According to DFT (r2SCAN), an In atom (neighbours O at 2.10, 2.12, 2.13, 2.25 and 2.27 Å; nearest metal Ga at 3.09 Å; 4.74 Å from the defect) at an O vacancy (charge +1; the missing O was bonded to 1 In, 1 Ga and 1 Zn; nearest metals In at 1.9 Å, Zn at 2.3 Å, Ga at 2.6 Å, In at 3.0 Å and In at 3.2 Å) in amorphous InGaZnO_x (In/Ga/Zn molar ratio 2/3/1) (remark: not checked against measurements; a learned potential made the glass; this method's Ga and In couplings were 30 to 70% too small in two measured radicals; the isotropic part lacks core polarization; this form is never the stable one in HSE06) has a ¹¹⁵In isotropic hyperfine coupling constant of 83.5 MHz, a ¹¹⁵In hyperfine coupling tensor principal component (smallest in magnitude) of 82.2 MHz, a principal ¹¹⁵In hyperfine coupling constant of intermediate magnitude of 82.3 MHz and a ¹¹⁵In hyperfine interaction along the principal axis of strongest coupling of 86.1 MHz.
According to LAK on r2SCAN geometries, an In atom (neighbours O at 2.11, 2.11, 2.13, 2.21 and 2.28 Å; nearest metal Ga at 3.08 Å; 5.36 Å from the defect) at an O vacancy (charge +1; the missing O was bonded to 3 Ga; nearest metals Ga at 1.8 Å, Ga at 2.4 Å, Ga at 2.8 Å, Ga at 2.9 Å and Ga at 3.1 Å) in amorphous InGaZnO_x (In/Ga/Zn molar ratio 1/4/1) (remark: not checked against measurements; a learned potential made the glass; the isotropic part lacks core polarization; this form is never the stable one in HSE06) has a ¹¹⁵In isotropic hyperfine coupling constant of 34.4 MHz, a ¹¹⁵In hyperfine coupling tensor principal component (smallest in magnitude) of 32.5 MHz, a principal ¹¹⁵In hyperfine coupling constant of intermediate magnitude of 32.7 MHz and a ¹¹⁵In hyperfine interaction along the principal axis of strongest coupling of 38.2 MHz.
According to LAK on r2SCAN geometries, an In atom (neighbours O at 2.10, 2.14, 2.18, 2.20, 2.22 and 2.28 Å; nearest metal Ga at 2.86 Å; 4.01 Å from the defect) at an O vacancy (charge +1; the missing O was bonded to 2 In and 1 Ga; nearest metals In at 2.4 Å, In at 2.5 Å, Ga at 3.1 Å, Ga at 3.1 Å and In at 3.5 Å) in InGaZnO$_4$ in a low-density amorphous state at 5.24 g/cm³ (remark: not checked against measurements; a learned potential made the glass; the isotropic part lacks core polarization; this form is never the stable one in HSE06) has a ¹¹⁵In isotropic hyperfine coupling constant of 127 MHz, a ¹¹⁵In hyperfine coupling tensor principal component (smallest in magnitude) of 124 MHz, a principal ¹¹⁵In hyperfine coupling constant of intermediate magnitude of 124 MHz and a ¹¹⁵In hyperfine interaction along the principal axis of strongest coupling of 134 MHz.
According to LAK on r2SCAN geometries, an In atom (neighbours O at 2.13, 2.16, 2.24, 2.26 and 2.28 Å; H at 1.84 Å; nearest metal Ga at 3.01 Å; 1.84 Å from the defect) at an O vacancy holding one H (charge 0; as H on metal; the missing O was bonded to 3 In; nearest metals In at 2.0 Å, In at 2.1 Å, In at 2.1 Å, Ga at 3.5 Å and In at 3.8 Å) in amorphous In-Ga-Zn oxide (In:Ga:Zn = 3:1:1) (remark: not checked against measurements; a learned potential made the glass; it may ionize in a larger cell; the isotropic part lacks core polarization; this form is never the stable one in HSE06) has a ¹¹⁵In isotropic hyperfine coupling constant of 126 MHz, a ¹¹⁵In hyperfine coupling tensor principal component (smallest in magnitude) of 115 MHz, a principal ¹¹⁵In hyperfine coupling constant of intermediate magnitude of 117 MHz and a ¹¹⁵In hyperfine interaction along the principal axis of strongest coupling of 146 MHz.
At the HSE06 on r2SCAN geometries level, an In atom (neighbours O at 2.03, 2.09, 2.10, 2.15 and 2.24 Å; nearest metal In at 3.21 Å; 5.12 Å from the defect) at an O vacancy (charge +1; the missing O was bonded to 4 In; nearest metals In at 2.0 Å, In at 2.3 Å, In at 2.6 Å, In at 3.4 Å and In at 3.9 Å) in non-crystalline In-Ga oxide of metal composition In:Ga = 3:1 (remark: not checked against measurements; a learned potential made the glass; it may ionize in a larger cell; this method's Ga and In couplings were 30 to 70% too small in two measured radicals; the isotropic part lacks core polarization; this form is never the stable one in HSE06) shows a ¹¹⁵In isotropic hyperfine coupling constant of 106 MHz, a ¹¹⁵In hyperfine coupling tensor principal component (smallest in magnitude) of 103 MHz, a principal ¹¹⁵In hyperfine coupling constant of intermediate magnitude of 103 MHz and a ¹¹⁵In hyperfine interaction along the principal axis of strongest coupling of 111 MHz.
According to DFT (r2SCAN), an In atom (neighbours O at 2.06, 2.07, 2.23 and 2.26 Å; nearest metal In at 2.89 Å; 2.14 Å from the defect) with the most spin in its sphere at an O vacancy (charge +1; the missing O was bonded to 3 In; nearest metals In at 2.1 Å, In at 2.1 Å, In at 2.5 Å, Zn at 2.9 Å and In at 3.3 Å) in amorphous In-Ga-Zn oxide (In:Ga:Zn = 4:2:3) (remark: not checked against measurements; a learned potential made the glass; it may ionize in a larger cell; this method's Ga and In couplings were 30 to 70% too small in two measured radicals; the isotropic part lacks core polarization; this form is never the stable one in HSE06) has a ¹¹⁵In isotropic hyperfine coupling constant of 1911 MHz, a ¹¹⁵In hyperfine coupling tensor principal component (smallest in magnitude) of 1872 MHz, a principal ¹¹⁵In hyperfine coupling constant of intermediate magnitude of 1880 MHz and a ¹¹⁵In hyperfine interaction along the principal axis of strongest coupling of 1980 MHz.
At the LAK on r2SCAN geometries level, an In atom (neighbours O at 2.02, 2.03, 2.08 and 2.12 Å; nearest metal Zn at 3.11 Å; 2.03 Å from the defect) at an O vacancy (charge +1; the missing O was bonded to 1 In, 1 Ga and 2 Zn; nearest metals Ga at 1.8 Å, In at 2.0 Å, Zn at 2.1 Å, Zn at 2.1 Å and Zn at 3.5 Å) in amorphous InGaZnO_x (In/Ga/Zn molar ratio 1/3/6) (remark: not checked against measurements; a learned potential made the glass; the isotropic part lacks core polarization; this form is never the stable one in HSE06) shows a ¹¹⁵In isotropic hyperfine coupling constant of 211 MHz, a ¹¹⁵In hyperfine coupling tensor principal component (smallest in magnitude) of 191 MHz, a principal ¹¹⁵In hyperfine coupling constant of intermediate magnitude of 193 MHz and a ¹¹⁵In hyperfine interaction along the principal axis of strongest coupling of 248 MHz.
At the HSE06 on r2SCAN geometries level, an In atom (neighbours O at 2.13, 2.17, 2.17, 2.21, 2.21 and 2.24 Å; nearest metal Zn at 3.13 Å; 4.57 Å from the defect) at interstitial H (charge 0; as H on metal; nearest metals Zn at 1.7 Å, In at 2.3 Å, Zn at 2.4 Å, Zn at 2.6 Å and In at 3.2 Å) in non-crystalline In-Zn oxide of metal composition In:Zn = 2:1 (remark: a learned potential made the glass; the structure isn't a minimum in HSE06; this method's Ga and In couplings were 30 to 70% too small in two measured radicals; the isotropic part lacks core polarization; this form is never the stable one in HSE06) shows a ¹¹⁵In isotropic hyperfine coupling constant of -36.9 MHz, a ¹¹⁵In hyperfine coupling tensor principal component (smallest in magnitude) of -29.0 MHz, a principal ¹¹⁵In hyperfine coupling constant of intermediate magnitude of -40.5 MHz and a ¹¹⁵In hyperfine interaction along the principal axis of strongest coupling of -41.1 MHz.
At the LAK on r2SCAN geometries level, an In atom (neighbours O at 2.08, 2.10, 2.14, 2.16 and 2.16 Å; nearest metal Zn at 2.93 Å; 5.45 Å from the defect) at an O vacancy (charge +1; the missing O was bonded to 2 In and 2 Zn; nearest metals In at 1.8 Å, Zn at 1.8 Å, Zn at 2.4 Å, In at 2.4 Å and Zn at 3.7 Å) in amorphous In-Ga-Zn oxide (In:Ga:Zn = 2:1:3) (remark: not checked against measurements; a learned potential made the glass; it may ionize in a larger cell; the isotropic part lacks core polarization; this form is never the stable one in HSE06) shows a ¹¹⁵In isotropic hyperfine coupling constant of 51.4 MHz, a ¹¹⁵In hyperfine coupling tensor principal component (smallest in magnitude) of 48.3 MHz, a principal ¹¹⁵In hyperfine coupling constant of intermediate magnitude of 48.7 MHz and a ¹¹⁵In hyperfine interaction along the principal axis of strongest coupling of 57.1 MHz.
According to DFT (r2SCAN), an In atom (neighbours O at 2.05, 2.14, 2.15, 2.18 and 2.35 Å; nearest metal Zn at 2.98 Å; 7.22 Å from the defect) at an O vacancy holding one H (charge 0; as H on metal; the missing O was bonded to 1 In, 1 Ga and 1 Zn; nearest metals In at 2.0 Å, Zn at 2.1 Å, Ga at 2.5 Å, Ga at 3.2 Å and Zn at 3.5 Å) in amorphous InGaZnO_x (In/Ga/Zn molar ratio 1/2/1) (remark: not checked against measurements; a learned potential made the glass; this method's Ga and In couplings were 30 to 70% too small in two measured radicals; the isotropic part lacks core polarization; this form is never the stable one in HSE06) has a ¹¹⁵In isotropic hyperfine coupling constant of 30.6 MHz, a ¹¹⁵In hyperfine coupling tensor principal component (smallest in magnitude) of 29.5 MHz, a principal ¹¹⁵In hyperfine coupling constant of intermediate magnitude of 29.6 MHz and a ¹¹⁵In hyperfine interaction along the principal axis of strongest coupling of 32.8 MHz.
At the HSE06 on r2SCAN geometries level, an In atom (neighbours O at 2.08, 2.13, 2.14 and 2.19 Å; nearest metal Zn at 3.09 Å; 1.88 Å from the defect) at an O vacancy (charge +1; the missing O was bonded to 4 In; nearest metals In at 1.9 Å, In at 2.1 Å, In at 2.5 Å, Zn at 2.9 Å and In at 2.9 Å) in non-crystalline In-Zn oxide of metal composition In:Zn = 1:2 (remark: not checked against measurements; a learned potential made the glass; it may ionize in a larger cell; this method's Ga and In couplings were 30 to 70% too small in two measured radicals; the isotropic part lacks core polarization; this form is never the stable one in HSE06) shows a ¹¹⁵In isotropic hyperfine coupling constant of 1015 MHz, a ¹¹⁵In hyperfine coupling tensor principal component (smallest in magnitude) of 981 MHz, a principal ¹¹⁵In hyperfine coupling constant of intermediate magnitude of 987 MHz and a ¹¹⁵In hyperfine interaction along the principal axis of strongest coupling of 1078 MHz.
At the LAK on r2SCAN geometries level, an In atom (neighbours O at 2.08, 2.17, 2.20 and 2.21 Å; nearest metal In at 3.11 Å; 1.81 Å from the defect) with the most spin in its sphere at an O vacancy (charge +1; the missing O was bonded to 2 In and 2 Ga; nearest metals In at 1.8 Å, Ga at 2.0 Å, In at 2.3 Å, Ga at 2.8 Å and Ga at 3.4 Å) in amorphous In-Ga oxide (In:Ga = 2:1) (remark: not checked against measurements; a learned potential made the glass; it may ionize in a larger cell; the isotropic part lacks core polarization; this form is never the stable one in HSE06) shows a ¹¹⁵In isotropic hyperfine coupling constant of 2942 MHz, a ¹¹⁵In hyperfine coupling tensor principal component (smallest in magnitude) of 2866 MHz, a principal ¹¹⁵In hyperfine coupling constant of intermediate magnitude of 2868 MHz and a ¹¹⁵In hyperfine interaction along the principal axis of strongest coupling of 3092 MHz.
At the LAK on r2SCAN geometries level, an In atom (neighbours O at 2.03, 2.05, 2.14, 2.16 and 2.46 Å; nearest metal Zn at 2.90 Å; 4.42 Å from the defect) at an O vacancy (charge +1; the missing O was bonded to 2 In, 1 Ga and 1 Zn; nearest metals Ga at 1.8 Å, Zn at 2.0 Å, In at 2.5 Å, In at 3.0 Å and Ga at 3.5 Å) in amorphous InGaZnO_x (In/Ga/Zn molar ratio 5/1/3) (remark: not checked against measurements; a learned potential made the glass; the isotropic part lacks core polarization; this form is never the stable one in HSE06) shows a ¹¹⁵In isotropic hyperfine coupling constant of -27.8 MHz, a ¹¹⁵In hyperfine coupling tensor principal component (smallest in magnitude) of -26.9 MHz, a principal ¹¹⁵In hyperfine coupling constant of intermediate magnitude of -27.9 MHz and a ¹¹⁵In hyperfine interaction along the principal axis of strongest coupling of -28.4 MHz.
At the DFT (r2SCAN) level, an In atom (neighbours O at 2.09, 2.14, 2.15 and 2.23 Å; nearest metal In at 3.17 Å; 1.87 Å from the defect) with the most spin in its sphere at an O vacancy (charge +1; the missing O was bonded to 3 In; nearest metals In at 1.9 Å, In at 2.0 Å, In at 2.9 Å, In at 3.6 Å and In at 3.7 Å) in amorphous-phase In$_2$O$_3$ (remark: not checked against measurements; a learned potential made the glass; it may ionize in a larger cell; this method's Ga and In couplings were 30 to 70% too small in two measured radicals; the isotropic part lacks core polarization; this form is never the stable one in HSE06) shows a ¹¹⁵In isotropic hyperfine coupling constant of 2247 MHz, a ¹¹⁵In hyperfine coupling tensor principal component (smallest in magnitude) of 2195 MHz, a principal ¹¹⁵In hyperfine coupling constant of intermediate magnitude of 2196 MHz and a ¹¹⁵In hyperfine interaction along the principal axis of strongest coupling of 2349 MHz.
At the DFT (r2SCAN) level, an In atom (neighbours O at 2.09, 2.18, 2.19, 2.21, 2.22 and 2.42 Å; nearest metal Ga at 3.15 Å; 4.11 Å from the defect) at an O vacancy holding one H (charge 0; as H on metal; the missing O was bonded to 2 In and 1 Ga; nearest metals Ga at 1.8 Å, In at 2.3 Å, In at 2.6 Å, In at 3.7 Å and In at 3.7 Å) in non-crystalline In-Ga oxide of metal composition In:Ga = 1:1 (remark: not checked against measurements; a learned potential made the glass; it may ionize in a larger cell; this method's Ga and In couplings were 30 to 70% too small in two measured radicals; the isotropic part lacks core polarization; this form is never the stable one in HSE06) shows a ¹¹⁵In isotropic hyperfine coupling constant of 158 MHz, a ¹¹⁵In hyperfine coupling tensor principal component (smallest in magnitude) of 155 MHz, a principal ¹¹⁵In hyperfine coupling constant of intermediate magnitude of 156 MHz and a ¹¹⁵In hyperfine interaction along the principal axis of strongest coupling of 162 MHz.
At the LAK on r2SCAN geometries level, an In atom (neighbours O at 2.07, 2.09, 2.10, 2.17 and 2.34 Å; nearest metal Ga at 3.26 Å; 5.02 Å from the defect) at an O vacancy (charge +1; the missing O was bonded to 1 In and 2 Ga; nearest metals Ga at 1.5 Å, Ga at 2.5 Å, In at 2.6 Å, In at 3.4 Å and Ga at 3.6 Å) in amorphous In-Ga oxide (In:Ga = 1:5) (remark: not checked against measurements; a learned potential made the glass; the isotropic part lacks core polarization; this form is never the stable one in HSE06) shows a ¹¹⁵In isotropic hyperfine coupling constant of 90.0 MHz, a ¹¹⁵In hyperfine coupling tensor principal component (smallest in magnitude) of 87.0 MHz, a principal ¹¹⁵In hyperfine coupling constant of intermediate magnitude of 87.0 MHz and a ¹¹⁵In hyperfine interaction along the principal axis of strongest coupling of 97.0 MHz.
According to HSE06 on r2SCAN geometries, an In atom (neighbours O at 2.00, 2.09, 2.10 and 2.11 Å; nearest metal Zn at 3.15 Å; 2.5 Å from the defect) at an O vacancy (charge +1; the missing O was bonded to 1 In, 1 Ga and 2 Zn; nearest metals Ga at 1.8 Å, Zn at 2.2 Å, In at 2.5 Å, Zn at 2.6 Å and Zn at 3.2 Å) in amorphous InGaZnO_x (In/Ga/Zn molar ratio 1/1/4) (remark: not checked against measurements; a learned potential made the glass; this method's Ga and In couplings were 30 to 70% too small in two measured radicals; the isotropic part lacks core polarization; this form is never the stable one in HSE06) has a ¹¹⁵In isotropic hyperfine coupling constant of 52.2 MHz, a ¹¹⁵In hyperfine coupling tensor principal component (smallest in magnitude) of 47.6 MHz, a principal ¹¹⁵In hyperfine coupling constant of intermediate magnitude of 48.9 MHz and a ¹¹⁵In hyperfine interaction along the principal axis of strongest coupling of 60.1 MHz.
At the LAK on r2SCAN geometries level, an In atom (neighbours O at 1.99, 2.06, 2.10 and 2.24 Å; nearest metal Ga at 3.15 Å; 2.25 Å from the defect) at an O vacancy (charge +1; the missing O was bonded to 1 In, 1 Ga and 1 Zn; nearest metals Ga at 1.8 Å, In at 2.3 Å, Zn at 2.6 Å, Ga at 3.4 Å and Zn at 3.5 Å) in amorphous InGaZnO_x (In/Ga/Zn molar ratio 2/1/1) (remark: not checked against measurements; a learned potential made the glass; it may ionize in a larger cell; the isotropic part lacks core polarization; this form is never the stable one in HSE06) shows a ¹¹⁵In isotropic hyperfine coupling constant of 405 MHz, a ¹¹⁵In hyperfine coupling tensor principal component (smallest in magnitude) of 377 MHz, a principal ¹¹⁵In hyperfine coupling constant of intermediate magnitude of 382 MHz and a ¹¹⁵In hyperfine interaction along the principal axis of strongest coupling of 457 MHz.
According to LAK on r2SCAN geometries, an In atom (neighbours O at 2.08, 2.11, 2.12 and 2.18 Å; H at 2.04 Å; nearest metal Zn at 2.97 Å; 2.04 Å from the defect) at interstitial H (charge 0; as H on metal; nearest metals Zn at 1.7 Å, In at 2.0 Å, Zn at 3.1 Å, In at 3.2 Å and Ga at 3.3 Å) in amorphous InGaZnO_x (In/Ga/Zn molar ratio 2/1/2) (remark: a learned potential made the glass; the structure isn't a minimum in HSE06; the isotropic part lacks core polarization; this form is never the stable one in HSE06) has a ¹¹⁵In isotropic hyperfine coupling constant of -108 MHz, a ¹¹⁵In hyperfine coupling tensor principal component (smallest in magnitude) of -75.0 MHz, a principal ¹¹⁵In hyperfine coupling constant of intermediate magnitude of -121 MHz and a ¹¹⁵In hyperfine interaction along the principal axis of strongest coupling of -129 MHz.
According to HSE06 on r2SCAN geometries, an In atom (neighbours O at 2.11, 2.16, 2.18, 2.23, 2.31 and 2.36 Å; nearest metal Zn at 2.95 Å; 4.38 Å from the defect) at an O vacancy (charge +1; the missing O was bonded to 1 In, 1 Ga and 1 Zn; nearest metals Ga at 1.8 Å, Zn at 2.1 Å, In at 2.4 Å, Zn at 3.3 Å and Zn at 3.8 Å) in amorphous InGaZnO_x (In/Ga/Zn molar ratio 5/1/6) (remark: not checked against measurements; a learned potential made the glass; it may ionize in a larger cell; this method's Ga and In couplings were 30 to 70% too small in two measured radicals; the isotropic part lacks core polarization; this form is never the stable one in HSE06) has a ¹¹⁵In isotropic hyperfine coupling constant of 54.7 MHz, a ¹¹⁵In hyperfine coupling tensor principal component (smallest in magnitude) of 53.8 MHz, a principal ¹¹⁵In hyperfine coupling constant of intermediate magnitude of 54.0 MHz and a ¹¹⁵In hyperfine interaction along the principal axis of strongest coupling of 56.5 MHz.
At the LAK on r2SCAN geometries level, an In atom (neighbours O at 2.16, 2.19, 2.22, 2.22, 2.25 and 2.31 Å; nearest metal Zn at 3.33 Å; 5.82 Å from the defect) at an O vacancy (charge +1; the missing O was bonded to 4 In; nearest metals In at 1.9 Å, In at 2.2 Å, In at 2.7 Å, In at 2.7 Å and Zn at 3.1 Å) in amorphous In-Zn oxide (In:Zn = 1:1) (remark: not checked against measurements; a learned potential made the glass; it may ionize in a larger cell; the isotropic part lacks core polarization; this form is never the stable one in HSE06) shows a ¹¹⁵In isotropic hyperfine coupling constant of 83.0 MHz, a ¹¹⁵In hyperfine coupling tensor principal component (smallest in magnitude) of 82.0 MHz, a principal ¹¹⁵In hyperfine coupling constant of intermediate magnitude of 82.0 MHz and a ¹¹⁵In hyperfine interaction along the principal axis of strongest coupling of 86.0 MHz.
At the DFT (r2SCAN) level, an In atom (neighbours O at 2.12, 2.16, 2.21, 2.23, 2.28 and 2.28 Å; nearest metal Zn at 3.05 Å; 3.59 Å from the defect) at an O vacancy (charge +1; the missing O was bonded to 2 In and 1 Zn; nearest metals Zn at 1.8 Å, In at 2.2 Å, In at 2.3 Å, Zn at 3.2 Å and Zn at 3.3 Å) in amorphous In-Zn oxide (In:Zn = 1:3) (remark: not checked against measurements; a learned potential made the glass; it may ionize in a larger cell; this method's Ga and In couplings were 30 to 70% too small in two measured radicals; the isotropic part lacks core polarization; this form is never the stable one in HSE06) shows a ¹¹⁵In isotropic hyperfine coupling constant of 58.0 MHz, a ¹¹⁵In hyperfine coupling tensor principal component (smallest in magnitude) of 57.4 MHz, a principal ¹¹⁵In hyperfine coupling constant of intermediate magnitude of 57.6 MHz and a ¹¹⁵In hyperfine interaction along the principal axis of strongest coupling of 59.1 MHz.
According to DFT (r2SCAN), an In atom (neighbours O at 2.04, 2.13, 2.13, 2.15 and 2.16 Å; nearest metal Ga at 3.01 Å; 4.63 Å from the defect) at an O vacancy (charge +1; the missing O was bonded to 3 Ga; nearest metals Ga at 1.8 Å, Ga at 2.0 Å, Ga at 2.2 Å, In at 3.3 Å and Ga at 3.4 Å) in non-crystalline In-Ga oxide of metal composition In:Ga = 1:2 (remark: not checked against measurements; a learned potential made the glass; this method's Ga and In couplings were 30 to 70% too small in two measured radicals; the isotropic part lacks core polarization; this form is never the stable one in HSE06) has a ¹¹⁵In isotropic hyperfine coupling constant of 78.6 MHz, a ¹¹⁵In hyperfine coupling tensor principal component (smallest in magnitude) of 76.2 MHz, a principal ¹¹⁵In hyperfine coupling constant of intermediate magnitude of 76.5 MHz and a ¹¹⁵In hyperfine interaction along the principal axis of strongest coupling of 83.2 MHz.
According to LAK on r2SCAN geometries, an In atom (neighbours O at 2.15, 2.16, 2.22 and 2.23 Å; nearest metal Zn at 2.93 Å; 1.97 Å from the defect) with the most spin in its sphere at an O vacancy (charge +1; the missing O was bonded to 3 In; nearest metals In at 2.0 Å, In at 2.0 Å, In at 2.2 Å, Zn at 3.2 Å and Zn at 3.2 Å) in non-crystalline In-Zn oxide of metal composition In:Zn = 1:5 (remark: not checked against measurements; a learned potential made the glass; it may ionize in a larger cell; the isotropic part lacks core polarization; this form is never the stable one in HSE06) has a ¹¹⁵In isotropic hyperfine coupling constant of 2282 MHz, a ¹¹⁵In hyperfine coupling tensor principal component (smallest in magnitude) of 2217 MHz, a principal ¹¹⁵In hyperfine coupling constant of intermediate magnitude of 2219 MHz and a ¹¹⁵In hyperfine interaction along the principal axis of strongest coupling of 2410 MHz.